With PET-OMAD-S (machine-learned potential), we obtain for SnSiO4 (I4_1md) (remark: doubtful: the cell and its end members may not have kept one structure) an enthalpy of mixing ΔH_mix from the P42/mnm end members SnO2 and SiO2 of 124.8 meV atom⁻¹.
Calculations on SnSi3O8 (Immm) with PET-OMAD-S (machine-learned potential) (remark: doubtful: the cell and its end members may not have kept one structure) yield an enthalpy of mixing ΔH_mix from the P42/mnm end members SnO2 and SiO2 of 115.9 meV atom⁻¹.